Calculated properties

La2Sb in P4/nmm, (101) surface, 16.4 Å film | r2SCAN+SOC | workfunction: 2.50 eV
Ni3GeS4 in I-42m, Cr substituting for Ni (site 1 of 2), 1 in 12 | PBEsol+DMFT | largest screened d-shell local moment in the paramagnetic phase: 3.440 μ_B | max. instantaneous d moment: 3.694 μ_B
Ca2AsH in P4/nmm, (100) surface, 4.4 Å film | DFT-LDA (remark: doubtful: it includes the strain energy of another functional's geometry) | surface formation energy: 0.71 J/m2
CaIrP in I41md, (110) surface, 11.7 Å film | HSE | calculated energy band gap: 0.00 eV
Zr-Au-Al compound ZrAu2Al2 in P4/nmm | GGA-PBEsol | C33: 185.7 GPa | C44: 49.47 GPa | Poisson's ratio from the Hill-averaged bulk and shear moduli: 0.373 | longitudinal sound speed in the polycrystalline material: 4.335 km/s | isotropic aggregate V_S: 1.949 km/s | elastic-constant Debye temperature T_D: 250.3 K
In2Al5As5Sb2 in Cm, Pb substituting for In (site 2 of 2), 1 in 6 | WC (remark: doubtful) | net μ_spin per cell: 0.333 μ_B | maximum atom-resolved spin moment: 0.076 μ_B
V2Fe in P-3m1 | r²SCAN | density of electronic states g(E) within roughly 0.2 eV on either side of the Fermi level: 0.449 states/eV per atom
TiRh2Al3 in P4/mmm | DFT-LDA | density of electronic states g(E) within roughly 0.2 eV on either side of the Fermi level: 0.418 states/eV per atom